Calculated properties

## Si–O bond cleavage in SiF3-OSiH3 (a cluster model of SiO2) by NH3 in aqueous solution, 3 further explicit waters, etchant at 1 mol/L, associative path
ωB97M-V/SMD//B3LYP-D4 results
remark: this method missed its lab check
ΔG‡ component at 25 °C from the electronic energy in vacuum: 75.5 kJ/mol
continuum solvation correction ΔΔG_solv to the free-energy barrier at 25 °C: 17.3 kJ/mol
ZPE contribution to ΔG‡ at 25 °C: -12.6 kJ/mol
thermal enthalpy contribution to the Gibbs free energy of activation at 25 °C: 4.2 kJ/mol
−TΔ‡S (25 °C): -9.1 kJ/mol